LuF3 (space group No. 221) was studied in r²SCAN+D4, where its volume equals 19.5 Å³ per atom.

Within PBEsol, Cu2HgSnS4 (space group No. 121) (-4.5% uniaxial strain parallel to [100]) is found to have a volume of 20.8 Å³ per atom.